Simulation summary

DFT-LDA predicts that Ni₅Ge₃ (C2/c) has an electronic density of states near the Fermi level (within about 0.4 eV) of 0.507 states/eV per atom.

DFT (PBEsol) predicts that HfNb₅N₆ (P3̄1m) has an electronic density of states near the Fermi level (within about 0.4 eV) of 0.363 states/eV per atom.

DFT-LDA predicts that Ga₃V₃P₈ (P6̄) has an electronic density of states near the Fermi level (within about 0.4 eV) of 0.437 states/eV per atom.

SCAN gives Ti₃NiSi₈ (Pm3̄m) an electronic density of states near the Fermi level (within about 0.4 eV) of 0.589 states/eV per atom.

DFT (PBEsol) predicts that NbZr3O8 (R-3m) (at 5 GPa) (remark: doubtful) has an electronic density of states near the Fermi level (within about 0.4 eV) of 0.316 states/eV per atom.

WC predicts that YBa2Cu3O7 (Pmmm) (+1% uniaxial strain along [100]) (remark: doubtful) has an electronic density of states near the Fermi level (within about 0.4 eV) of 0.347 states/eV per atom.

DFT-LDA gives Hf₃Nb₂Ga₃ (P6₃/mcm) an electronic density of states near the Fermi level (within about 0.4 eV) of 0.556 states/eV per atom.

DFT (PBE) predicts that HfAl (Pmma) has an electronic density of states near the Fermi level (within about 0.4 eV) of 0.720 states/eV per atom.